We ran r2SCAN meta-GGA on RhBiF6 (R-3) and found that its band gap pressure coefficient is 14.9 meV/GPa, its theoretical change in band gap per unit volumetric strain is -0.36 eV, its theoretical hydrostatic deformation potential of the lowest direct gap (dE/d ln V) is -1.10 eV and its incompressibility K is 24.4 GPa.

When C6H12CuN2O8 (Fdd2) is calculated with r²SCAN+rVV10, the band gap pressure coefficient is -75.9 meV/GPa, the theoretical change in band gap per unit volumetric strain is 2.01 eV, the theoretical hydrostatic deformation potential of the lowest direct gap (dE/d ln V) is 2.01 eV and the incompressibility K is 26.5 GPa.

When CoCaTeO6 (Cc) is calculated with r²SCAN+U, the band gap pressure coefficient is -12.8 meV/GPa, the theoretical change in band gap per unit volumetric strain is 1.38 eV, the theoretical hydrostatic deformation potential of the lowest direct gap (dE/d ln V) is 1.15 eV, the volume scaling exponent of the magnetic moment is 0.63 and the incompressibility K is 108 GPa.

We ran r2SCAN meta-GGA on CuMg2F6 (P42/mnm) and found that its band gap pressure coefficient is 3.6 meV/GPa, its theoretical change in band gap per unit volumetric strain is -0.40 eV, its theoretical hydrostatic deformation potential of the lowest direct gap (dE/d ln V) is -0.40 eV, its volume scaling exponent of the magnetic moment is 0.01 and its incompressibility K is 112 GPa.

We ran r2SCAN meta-GGA on Ba2NbO(PO4)2F (P21) and found that its band gap pressure coefficient is 1.8 meV/GPa, its theoretical change in band gap per unit volumetric strain is -0.08 eV, its theoretical hydrostatic deformation potential of the lowest direct gap (dE/d ln V) is -0.08 eV and its incompressibility K is 46.2 GPa.

We ran r2SCAN meta-GGA on LaCrO5H (P2_1/c) and found that its band gap pressure coefficient is -21.8 meV/GPa, its theoretical change in band gap per unit volumetric strain is 1.61 eV, its theoretical hydrostatic deformation potential of the lowest direct gap (dE/d ln V) is 0.99 eV and its incompressibility K is 73.8 GPa.

We ran r²SCAN+U on FeSbO2F2 (C2/c) and found that its band gap pressure coefficient is 16.3 meV/GPa, its theoretical change in band gap per unit volumetric strain is -1.06 eV, its theoretical hydrostatic deformation potential of the lowest direct gap (dE/d ln V) is -1.29 eV, its volume scaling exponent of the magnetic moment is 0.00 and its incompressibility K is 64.9 GPa.

When RuIrF6 (R-3) is calculated with r2SCAN meta-GGA, the band gap pressure coefficient is -3.7 meV/GPa, the theoretical change in band gap per unit volumetric strain is 0.22 eV, the theoretical hydrostatic deformation potential of the lowest direct gap (dE/d ln V) is 0.46 eV, the volume scaling exponent of the magnetic moment is 0.18 and the incompressibility K is 59.3 GPa.

We ran r²SCAN+rVV10 on C14H4N4F6 (P-1) and found that its band gap pressure coefficient is -41.2 meV/GPa, its theoretical change in band gap per unit volumetric strain is 0.56 eV, its theoretical hydrostatic deformation potential of the lowest direct gap (dE/d ln V) is 0.45 eV and its incompressibility K is 13.6 GPa.

When Rb2Pb(SeO4)2 (R-3m) is calculated with r2SCAN meta-GGA, the band gap pressure coefficient is 52.4 meV/GPa, the theoretical change in band gap per unit volumetric strain is -2.22 eV and the incompressibility K is 42.4 GPa.

When NH4TiOF3 (Pma2) is calculated with r²SCAN+rVV10, the band gap pressure coefficient is 15.5 meV/GPa, the theoretical change in band gap per unit volumetric strain is -0.86 eV, the theoretical hydrostatic deformation potential of the lowest direct gap (dE/d ln V) is -0.91 eV and the incompressibility K is 55.4 GPa.

We ran r²SCAN+rVV10 on Sn2SrS4 (Pnma) and found that its band gap pressure coefficient is -80.2 meV/GPa, its theoretical change in band gap per unit volumetric strain is 3.12 eV, its theoretical hydrostatic deformation potential of the lowest direct gap (dE/d ln V) is 2.77 eV and its incompressibility K is 38.9 GPa.